Computed values

scalar-relativistic MP2 run on isolated Ca⁰–Zn⁰ atom pair, lowest state found, E(AB) − E(A) − E(B) (remark: not checked against measurements) finished: potential energy of interaction with the atoms 0.6 Å apart = 589.5 eV, potential energy of interaction with the atoms 0.7 Å apart = 336.3 eV, potential energy of interaction with the atoms 0.8 Å apart = 206.6 eV, potential energy of interaction with the atoms 0.9 Å apart = 133.3 eV, potential energy of interaction with the atoms 1 Å apart = 87.89 eV, potential energy of interaction with the atoms 1.1 Å apart = 58.44 eV
HSE06 ΔSCF on r2SCAN+rVV10 geometries run on Al2O3(1-102) (α phase, hydroxylated, terminal OH: 4.1 nm⁻², bridging OH: 4.1 nm⁻²), Hf atom (in Cl3Hf; bonded to 3 Cl, and to 3 O of the surface) of the adsorbed product of the step O-H* + HfCl4 → O-HfCl3* + HCl, coverage = 0.82/nm2 (remark: its lab check passed, but had no case like this; its calibration, in a metal, may not carry over; the product may have lower forms; less sure for a transition metal in a compound) finished: Hf 4f7/2 binding energy (referenced to the vacuum level of the adsorbate-free surface, calibrated to one measured line) = 22.58 eV
r2SCAN-D4/SMD//B3LYP-D4 with no outer waters run on aqueous conversion of [Cu(C2H4N4)(H2O)2]⁺ (T-shaped, singlet, ligand bound by 1 ring N, protonated at ring N) to [Cu(C2H4N4)(H2O)]⁺ (linear, singlet, ligand bound by 1 ring N, protonated at ring N), balanced by liquid water; ligand, in any protonation state: 3-amino-1,2,4-triazole (remark: not checked against measurements) finished: standard ΔG at 25 °C = -0.1 kJ mol⁻¹
RPA@PBEsol//r2SCAN+rVV10 run on RuCp2 adsorbed on chlorinated monoclinic HfO2(-111), with 2.3 terminal Cl and 6.9 bridging Cl per nm², adsorbed without dissociation, 0.76/nm² (remark: not checked against measurements) finished: adsorption energy, defined as E(adsorbate/surface) − E(surface) − E(free adsorbate) = -0.42 eV
r2SCAN with HSE06 band edges + a polaron self-interaction correction run on orthorhombic ordered Hf0.5Zr0.5O2 (space group Cmmm), Hf-site Si finished: zero-phonon line for electron capture in charge state +1 = 4.40 eV, dFC (electron capture, initial charge state +1) = 1.24 eV, mean phonon energy ħω for electron capture at q = +1 = 56 meV, lower bound to the Huang-Rhys S factor for electron capture at a centre in charge state +1 = 22.0, classical ΔEb for nonradiative electron capture at charge +1 = 2.01 eV, FWHM at 300 K of the luminescence from electron capture by a centre of charge +1 = 0.70 eV
RPBE//r2SCAN+rVV10 run on clean strained Si(001)-(2×1), ε∥ = +3.0%, reaction PH3(g) → PH2* + H* (dissociative adsorption) at the two atoms of one dimer (bare Si and bare Si), surface supercell of 2.51 nm² (remark: r2SCAN+rVV10 missed its lab check on barriers) finished: Ea from the adsorbed state = 0.60 eV, ΔETS with reactants at infinite separation as reference = -0.14 eV, ΔE‡_rev = 1.70 eV
LAK + a wind-force scattering model run on hexagonal Ru (space group P6_3/mmc), vacancy-mediated jump of one Mg solute atom into an adjacent vacant Ru site, d = 2.7 Å, Δ(x, y, z) = (1, 1, 0) in fractional coordinates (remark: the same calculation in r2SCAN missed its lab check; its sign is often wrong in transition metals) finished: electromigration wind-force coefficient K, Z*_wind × ρ, with j parallel to the jump vector (negative = force in the direction of electron flow) = 36 μΩ cm
HISS run on O vacancy close to the o-Hf0.5Zr0.5O2(100)/a-SiO2 heterointerface, 4.6 Å from interface 2 in a-SiO2, coordinated by 2 Si (remark: one site in one model; not converged with the cell's size; the same calculation in HSE06 missed its lab check) finished: Fermi energy, from the orthorhombic Hf0.5Zr0.5O2 VBM, at which charge states +2 and 0 are equally stable = 2.78 eV
r2SCAN+rVV10 with HSE06 band edges run on zincblende GaSb, Ga-site Cu, dopant-favourable growth limit, (Δμ_Cu, Δμ_Ga) = (-0.02, -0.42) eV with respect to the elements (remark: an unsure finite-size correction; not checked against measurements) finished: ΔEf(q = 0) with the Fermi energy at the VBM = 1.16 eV, ΔEf(q = -1) with the Fermi energy at the VBM = 1.29 eV, ΔEf(q = -2) with the Fermi energy at the VBM = 1.58 eV, defect formation enthalpy with the Fermi energy at midgap = 0.70 eV
harmonic transition-state theory on optB88-vdW//rev-vdW-DF2 run on *Si2H6 → *SiH3SiH2 + *H on TaSi2(10-12) (Si-terminated) (remark: the same calculation in rev-vdW-DF2 missed its lab check on barriers; it probably has a faster way to split; the saddle is mainly another motion than the bond's breaking; further bonds break past the saddle) finished: log10 of the reverse rate constant in s⁻¹ at 300 °C, per site at unit coverages = 9.4, log10 of the reaction probability per incident gas molecule at 300 °C = 0.0
HSE06 run on 2H-WS2, Fe in an interstitial position (remark: a lower state may be missing; a charge may not be stable; this method missed its lab check) finished: upper limit of the stable charge-state range = 2 e
HSE06 ΔSCF on r2SCAN geometries run on zincblende GaAs (space group F-43m), N in an interstitial position, charge +1, atom: N with 1 Ga at 1.87 Å and 2 As at 1.90 Å, part of the defect (remark: such values missed their lab check; one k-point can split like atoms by about 0.3 eV) finished: N 1s XPS chemical shift vs. N on the As site (q = 0) = -0.20 eV